Calculated properties

1. CaYPS [P4/mmm]: GGA-PBEsol lowest q = 0 optical phonon frequency ν_opt (minus sign if imaginary) 119.1 cm-1
2. Al2PAs [R3m]: GGA-PBEsol lowest q = 0 optical phonon frequency ν_opt (minus sign if imaginary) 85.27 cm-1
3. SnBi2Sb2Te7 [P-3m1], at 0.5 GPa: PBE+D3(BJ) lowest q = 0 optical phonon frequency ν_opt (minus sign if imaginary) 21.80 cm-1
4. half-Heusler YNiBi, +3% biaxial (001) strain at constant perpendicular cell length: PET-OMAD-S (machine-learned potential) lowest q = 0 optical phonon frequency ν_opt (minus sign if imaginary) 127.5 cm-1
5. InAl₅P₆ [P3m1], in the InAl₅As₆ lattice: GGA-PBEsol lowest q = 0 optical phonon frequency ν_opt (minus sign if imaginary) 48.06 cm-1, average high-frequency dielectric constant 9.179, long-wavelength refractive index n_∞ averaged over polarisation directions 3.030
6. stannic oxide, two-dimensional structure: r²SCAN lowest q = 0 optical phonon frequency ν_opt (minus sign if imaginary) 419.9 cm-1
7. LiBGeO4 [I-4], -1.2% biaxial strain in the (001) plane: SevenNet-0 (machine-learned potential) lowest q = 0 optical phonon frequency ν_opt (minus sign if imaginary) 218.1 cm-1
8. AgInO [P4/mmm], at 2.5 GPa: PET-OMAD-S (machine-learned potential) (remark: doubtful: it relaxed to a cell whose proportions differ from the given one's by over 8%) lowest q = 0 optical phonon frequency ν_opt (minus sign if imaginary) -198.8 cm-1
9. wurtzite indium(III) antimonide, uniaxial [11̄00] strain of +1.5%, laterally clamped: r²SCAN lowest q = 0 optical phonon frequency ν_opt (minus sign if imaginary) 32.53 cm-1
10. GeZrO₃ [Amm2]: MACE-MPA-0 (machine-learned potential) lowest q = 0 optical phonon frequency ν_opt (minus sign if imaginary) -257.5 cm-1
11. Hf₂N₂S [P6₃/mmc]: GGA-PBEsol lowest q = 0 optical phonon frequency ν_opt (minus sign if imaginary) 52.93 cm-1, average high-frequency dielectric constant 8.963, long-wavelength refractive index n_∞ averaged over polarisation directions 2.994
12. ordered Sn₀.₅Si₀.₅C [P3m1], -2.25% (0001) biaxial strain: DFT-LDA lowest q = 0 optical phonon frequency ν_opt (minus sign if imaginary) 179.4 cm-1
13. thallium bismuth selenide [R3̄m], +2% biaxial (0001) strain at constant perpendicular cell length: GGA-PBEsol lowest q = 0 optical phonon frequency ν_opt (minus sign if imaginary) 40.79 cm-1
14. SnSiO4 [C2/m]: GGA-PBEsol lowest q = 0 optical phonon frequency ν_opt (minus sign if imaginary) -80.22 cm-1
15. RuIrGeSi [P4mm]: r²SCAN lowest q = 0 optical phonon frequency ν_opt (minus sign if imaginary) 32.70 cm-1
16. rock-salt InN [Fm-3m], +0.75% biaxial strain in the (001) plane: GFN1-xTB (tight binding) lowest q = 0 optical phonon frequency ν_opt (minus sign if imaginary) 241.2 cm-1
17. InB₃N₄ [Imm2]: PBE+D3(BJ) lowest q = 0 optical phonon frequency ν_opt (minus sign if imaginary) -299.8 cm-1
18. zircon-type ZrSiO₄, uniaxially strained by -4.5% along [110]: GGA-PBE lowest q = 0 optical phonon frequency ν_opt (minus sign if imaginary) 127.0 cm-1, average high-frequency dielectric constant 4.176, long-wavelength refractive index n_∞ averaged over polarisation directions 2.043 [lab value: unstrained ZrSiO4 (zircon, I41/amd): electronic permittivity = 3.84 (at optical frequencies, approximate), refractive index = 1.926 (at 589 nm, natural mineral)]
19. Sc₃BSn [Pm3̄m]: GGA-PBE lowest q = 0 optical phonon frequency ν_opt (minus sign if imaginary) 123.0 cm-1
20. B1 titanium monocarbide, +1.5% (001) biaxial strain: PET-OMat-S (machine-learned potential) lowest q = 0 optical phonon frequency ν_opt (minus sign if imaginary) 423.7 cm-1
21. B₆NSb₅ [P3m1]: DFT-LDA lowest q = 0 optical phonon frequency ν_opt (minus sign if imaginary) -312.8 cm-1
22. W₆C₅ [C2/m]: PET-OMAD-S (machine-learned potential) lowest q = 0 optical phonon frequency ν_opt (minus sign if imaginary) 89.12 cm-1
23. K2IBr [P4/mmm]: PBE+D3 lowest q = 0 optical phonon frequency ν_opt (minus sign if imaginary) 32.49 cm-1
24. WMoN2 [Pmm2]: GGA-PBEsol lowest q = 0 optical phonon frequency ν_opt (minus sign if imaginary) 110.3 cm-1